First-principles data

Compound	Symmetry	System	Method	Remark	Result
Cl in place of Si at the CSL interface of tetragonal MoSi$_2$(110) with body-centered cubic Ta(110)	-	substituting for Si 1.2 Å from the interface plane, one solute atom per 1.06 nm², matched at 3:7 surface cells, rotated by 24.7°, Ta strained by 1.4% and -3.1%	r2SCAN meta-GGA	not checked against measurements; an idealized interface, with no sites tried inside the Ta	E$_{seg}$ relative to a substitutional site in bulk MoSi$_2$ (negative if bound) -1.39 eV
outward hopping of B atoms at the RhAl(110) surface with Al/Rh termination	-	1.3 B atoms/nm², from its most stable site 2.15 to 4.3 Å deep to that up to 2.15 Å deep	r2SCAN+rVV10 on rescaled rev-vdW-DF2 geometries	not checked against measurements	overall electronic energy barrier (w/o ZPVE) 0.58 eV
Si$_2$Cl$_6$* dissociation to 2 SiCl$_3$* on TaSi$_2$(10$\bar{1}$2) (Si-terminated) with a preadsorbed N(CH$_3$)$_2$ coverage of 2.6 nm⁻²	-	1.53 nm² cell	harmonic transition-state theory on RPBE//rev-vdW-DF2	a lower path, on which other bonds change too, may exist; only an estimate, as no saddle converged; may be too fast, as any rise to the separated fragments isn't counted	log10 of the reactive sticking coefficient at 300 °C, neglecting site blocking by the layer -24.0
interstitial O near the interface of Al2O3 on cation-terminated In0.5Ga0.5As(001)	-	0.8 Å into the In0.5Ga0.5As from interface 2, the lower cation-terminated (001) face of In0.5Ga0.5As against Al2O3, bonded to 1 As + 1 In at charge 0, bonded to 1 Ga + 2 In at charge -2	HSE06 hybrid DFT	one site in one model; shallow levels aren't counted	stable charge from the valence band maximum to the conduction band minimum of In$_{0.5}$Ga$_{0.5}$As 0.00 e
amorphous InGaO_x (In/Ga = 1/1)	-	Ga atom (bonded to 5 O; 3.76 Å from the defect) at an O vacancy holding one H (charge -1; as H on metal; the missing O was bonded to 3 In and 1 Ga; nearest metals Ga at 1.5 Å, In at 2.4 Å, In at 2.4 Å, In at 2.5 Å and Ga at 3.6 Å)	r2SCAN meta-GGA	not checked against measurements; a learned potential made the glass; it may ionize in a larger cell; metals trap two of the electrons, and in HSE06 such forms are almost never as stable as charge +1; without the cell's charged background, about 0.2 eV higher per unit of positive charge; with the core hole its sign may differ	initial-state contribution to the Ga 1s binding energy shift from the average over Ga atoms in the defect-free film -0.25 eV; defect-induced initial-state shift in the Ga 1s binding energy of the same atom -0.01 eV
wurtzite ZnO(10$\bar{1}$0) hydroxylated to 3.0 terminal and 3.0 bridging OH plus 3.0 adsorbed H$_2$O per nm²	-	C atom (in C2H5Zn; bonded to 2 H, C and Zn) of the adsorbed product of the step O-H* + ZnEt2 → O-ZnEt* + C2H6, coverage 0.75 per nm²	PBEsol ΔSCF on r2SCAN+rVV10 geometries	its lab check passed, but had no case like this; the product may have lower forms	binding energy E$_b$ of the carbon 1s level with respect to the vacuum level of the surface without adsorbates (calibrated to one measured line) 288.56 eV
HfSiO4	I41/amd	Zn on Hf's site, net spin 1 μB at charge +1 and 0 μB at charge 0	r2SCAN + one-dimensional multiphonon theory with HSE06 coupling	the same atoms are lower as another defect; the spin is unsure; one charge would lose its carrier to a band; such values missed their lab check badly, and real capture can be far faster	σ$_p$(T = 300 K) for direct multiphonon capture of a hole at a defect of charge 0 1.7e-17 cm²
bare Ir(111)	-	band of the symmetric N-C stretch of CH3 bonded to N (4 modes per cell) at the reacting site after the step Ti(NMe2)4 → Ti(NMe2)3* + NMe2*, 1.0 nm² cell	DFT (PBEsol)	not checked against measurements; the product may have lower forms	IR intensity per cell with the field normal to the surface 41 km/mol
RuO$_4$/monoclinic HfO$_2$(001) adsorption system, bare surface	-	coverage 0.95 per nm², intact	RPA+rSE@PBEsol//r2SCAN+rVV10	not checked against measurements; the surface is metastable, as it has a lower form; a bond of the surface opens	adsorbate binding energy E$_b$ (more negative = stronger binding) -3.47 eV
tetragonal TiSrO$_3$	I4/mcm	magnesium at the titanium position next to a vacancy on the oxygen sublattice, charge 0, on the O site with 2 Ti at 1.96 Å and 4 Sr at 2.76 Å, atom: Mg with 5 O at 1.93 to 2.00 Å, part of the defect	r2SCAN meta-GGA	-	net Bader charge on Mg in the ground state 1.66 e
Nb$_2$O$_5$ in the amorphous state	-	reaction Nb-O + H2 → Nb-H + H-O of one molecule with one Nb-O bond, at one 1.88 Å bond picked for a low transition state and for a low product, with the attacked Nb bonded to 5 O, and the leaving O to 2 Nb at an angle of 99° to the bond, in the product	r2SCAN+rVV10	a learned potential made the glass; other bonds change too; reducing the cations instead may be far more favourable; the attacked bond doesn't fully break	Nb···O separation of the attacked centre and the leaving atom 2.10 Å; Nb–H distance (attacked atom to the molecule's attacking atom) 1.84 Å; H(attacking)–H(transferred) distance 2.23 Å; separation between the departing oxygen and the hydrogen being transferred 1.01 Å
bare (0001)-oriented slab of hexagonal La$_2$O$_3$	-	F atom (in C4F3; bonded to C; F-C 1.36 Å; one of 2 alike) of reacted hexafluorobutadiene (split into 3 × F (on La) and C4F3 (on La and O)), coverage 0.83 per nm²	r2SCAN on r2SCAN+rVV10 geometries	other products may be lower	F Bader charge (ground state) -0.65 e; initial-state ΔBE(F 1s) range across like atoms (max − min) 0.21 eV
the reaction Al(N(CH3)2)2* + CuCl* → Al(N(CH3)2)2Cl* + Cu* on Al/Cu-terminated θ-CuAl2(101)	-	-	rev-vdW-DF2	-	length of the breaking Cu-Cl bond in the transition state 2.33 Å; d$_{TS}$(Al-Cl), forming bond 2.80 Å; abs(ν$_{imag}$) at the TS, rigid slab 68 cm⁻¹; net adsorbate charge at the transition state from Bader analysis -1.00 e; ΔZPE‡ (forward) -0.02 eV
aqueous cleavage of the Si-O bond of Si-OH at a corner of the cube Si8O12, whose other corners bear H (a cluster model of SiO2) by water (helped by H3PO4)	-	3 further explicit waters, etchant at 1 mol/L, an alternative to the lowest path found, associative path	LC-ωPBE-D3(BJ)/SMD//B3LYP-D4	this method missed its lab check	activation free energy at 25 °C (largest rise from the reactants or any earlier minimum) 79.6 kJ/mol
Ni(iPr-dad)2 adsorbed on Ni/Si-terminated NiSi(111) precovered with 2.6 Si per nm²	-	1.54 nm² cell, iPr-dad: 1,4-diisopropyl-1,4-diazabutadiene	r2SCAN+rVV10//rev-vdW-DF2	the same calculation in rev-vdW-DF2 missed its lab check on clean surfaces	adsorption energy ΔE$_{ads}$ (exothermic negative) -1.80 eV
gaseous Mn(NH2)(CO)3	-	name: amidotricarbonylmanganese	PBE0-D3(BJ)//ωB97X-D3(BJ)	not checked against measurements	ionisation energy (vertical) 8.33 eV; VEA 1.31 eV
transition state in the aqueous oxidation of the Ge-Ge bond of GeH2(OH)-GeH3 (a cluster model of germanium) by H2O2 with F⁻	-	3 further explicit waters, etchant at 1 mol/L, its parts already together, one-step oxidation; at this point: 2 Ge-O bonds form, Ge-Ge breaks, O-O breaks and H transfer	ωB97M-V/SMD//B3LYP-D4	-	Ge(central)–Ge(leaving) Wiberg index 0.66; IAO charge on the central Ge atom 0.86 e; leaving Ge atom charge (IAO) 0.15 e; forming-bond Ge–O Wiberg index 0.56
reaction of adsorbed SiH$_4$ with adsorbed Cl to give adsorbed SiH$_3$ and adsorbed HCl on Rh(211) pre-covered with 5.6 Cl atoms per nm²	-	1.07 nm² cell	r2SCAN+rVV10//rev-vdW-DF2	not checked against measurements; an adsorbed state may be short-lived; only a state on top of the layer, and a chemisorbed one may have been missed; it may split as it lands; the slab's lower magnetic state isn't used	reaction energy E$_{rxn}$, non-interacting separate adsorbates -2.20 eV
reaction of adsorbed Mo(NH$_2$)Cl$_5$ with adsorbed H to produce adsorbed Mo(NH$_2$)Cl$_4$ and HCl on the Mo/N-terminated (001) surface of β-Mo$_2$N	-	-	harmonic transition-state theory on rev-vdW-DF2	this method missed its lab check on barriers; a much lower path may exist; only an estimate, as no saddle converged	log10 of the forward reaction rate per site in s⁻¹ at unit coverages and 200 °C -3.5; log10 of the forward reaction rate per site in s⁻¹ at unit coverages and 300 °C -0.7; log10 of the forward reaction rate per site in s⁻¹ at unit coverages and 400 °C 1.2; log10 of the reverse rate coefficient in s⁻¹ per surface site at 300 °C, for unit coverages of the reacting species -10.5
diamond cubic Si	-	substitutional bismuth next to an interstitial carbon atom, net spin 0 μB at charge +1 and 1 μB at charge 0, in a metastable form at charge 0	DD-r2SCAN	such values missed their lab check	emission FWHM at 0 K for electron capture in charge state +1 0.07 eV; emission bandwidth at 0 K for hole capture by a center of charge 0 0.12 eV
α-In$_2$Se$_3$-type monolayer Ga$_2$SeTe$_2$ (Se-Ga-Te-Ga-Te, bottom to top)	-	the polar form is the one with its fourfold metal below, in the reversed form with its fourfold metal above, on the polar form's lattice	HSE06 on r2SCAN+rVV10 geometries	not checked against measurements; the polar form is unstable	calculated VBM–CBM gap 0.92 eV
bare In0.5Ga0.5As(110)	-	recoil ejection of In from the surface, kick 25° from the outward normal at a random open azimuth to the In atom, which has 3 In-As bonds to the surface and lies 0.71 Å below the highest atom, 1.46 nm² cell at 0 K, one trajectory after a recoil of 6.46 eV	r2SCAN molecular dynamics	-	restoring force on In at 160.41 fs 0.75 eV/Å; restoring force on In at 194.37 fs 0.70 eV/Å; restoring force on In at 231.06 fs 0.37 eV/Å; restoring force on In at 269.48 fs 0.12 eV/Å
amorphous Ga-Zn oxide (Ga:Zn = 2:1)	-	O atom (bonded to 1 Ga and 2 Zn at 1.81 to 1.96 Å), defect-free, quenched sample 5	r2SCAN meta-GGA	such values missed their lab check; a learned potential made the glass	C_Q (e²qQ/h) of ¹⁷O 5.07 MHz; asymmetry η$_Q$ of the quadrupole coupling tensor 0.76
isolated Sr atom on a suspended pristine 1T-HfS$_2$ monolayer	-	-	RPBE on r2SCAN+rVV10 geometries	the same calculation in r2SCAN+rVV10 missed its lab check; may not be converged	E$_{TS}$ (through-sheet penetration, free atom = 0) 2.63 eV
amorphous In-Ga-Zn oxide (In:Ga:Zn = 3:2:1)	-	O atom (neighbours Ga at 2.02 Å (which has 5 O), In at 2.09 Å (5 O), In at 2.12 Å (4 O), In at 2.35 Å (6 O)), defect-free, quenched sample 5, 1 eV broadening, energy scale calibrated to ZnO's measured peak	r2SCAN with a full core hole	such values missed their lab check; a learned potential made the glass	O K-edge XANES onset energy at σ = 0.25 Mb 531.83 eV; spectral centroid E$_c$ of the oxygen K-edge absorption in the range 528 to 548 eV 538.34 eV; oxygen K-edge absorption peak energy (1st of 4 peaks) 533.3 eV; absorption peak position E$_{peak}$ at the O K edge (peak 2 of 4) 536.1 eV; O K-edge XAS peak energy E$_{peak}$ (3rd of 4) 537.7 eV; O K-edge XAS peak position (4th of 4 peaks) 539.3 eV
amorphous GaZnO_x (Ga/Zn = 1/5)	-	O atom (bonded to 1 Ga and 3 Zn; 2.60 Å from the defect) at interstitial H (charge -1; as H on metal; nearest metals Zn at 1.7 Å, Ga at 1.8 Å, Zn at 2.2 Å, Zn at 3.0 Å and Zn at 3.1 Å)	r2SCAN meta-GGA	not checked against measurements; a learned potential made the glass; usually not the lowest form at this charge; without the cell's charged background, about 0.2 eV higher per unit of positive charge; with the core hole its sign may differ	initial-state contribution to the O 1s binding energy shift from the average over O atoms in the defect-free film -0.70 eV; defect-induced initial-state shift in the O 1s binding energy of the same atom -0.25 eV
MgO(100) at zero adsorbate coverage	-	ligand transfer O* + POCl3 → O-POCl2* + Cl*, which hands Cl to a top Mg atom (originally bonded to 5 O), 1.41 nm² cell	ωB97M-V//r2SCAN+rVV10	not checked against measurements	energy of the product relative to the separated reactants -1.86 eV
amorphous InGaO_x (In/Ga = 1/2)	-	O atom (bonded to 3 Ga; 3.66 Å from the defect) (the higher in coupling of 2 such) at interstitial H (charge -1; as a hydroxyl; nearest metals Ga at 2.4 Å, Ga at 2.4 Å, Ga at 2.5 Å, Ga at 2.7 Å and In at 2.9 Å)	LAK on r2SCAN geometries	such values missed their lab check; a learned potential made the glass; metals trap two of the electrons, and in HSE06 such forms are almost never as stable as charge +1; includes a lasting rearrangement of the glass	C_Q (e²qQ/h) of ¹⁷O 5.38 MHz
diamond-cubic Ge	Fd$\bar{3}$m	substitutional titanium	r2SCAN meta-GGA	-	displacement of Ti from the lattice site in charge state 0 0.24 Å; nearest-neighbour distance d$_{NN}$ of Ti (neighbour: Ge), charge -1 2.48 Å; displacement of Ti from the lattice site in charge state -1 0.19 Å
GaSb (F-43m) with Si replacing 3.12% of the Sb atoms (5.5×10²⁰ cm⁻³)	-	periodic array of neutral dopants, at the undoped r2SCAN+rVV10 lattice, no spin-orbit coupling	LAK on r2SCAN geometries	not checked against measurements	depth of E$_F$ below the valence-band edge for rigid undoped-host bands with the same hole count 0.255 eV; rigid-band density of states at the Fermi level of the undoped host at the same hole concentration 3.4e+21 per eV per cm³
Sn substituting for Ru at the Σ3 (112)[1-10] symmetric tilt grain boundary in CsCl-type RuAl	-	one solute atom per 0.87 nm²	DFT (PBEsol)	not checked against measurements	energy of the solute at its most stable segregation site minus that on a substitutional site in bulk RuAl -0.57 eV
amorphous 1:3:2 indium-gallium-zinc oxide	-	Zn atom (bonded to 4 O at 1.91 to 2.12 Å), defect-free, quenched sample 6	r2SCAN meta-GGA	such values missed their lab check; a learned potential made the glass	⁶⁷Zn quadrupole coupling constant (C_Q) 22.6 MHz; asymmetry η$_Q$ of the quadrupole coupling tensor 0.77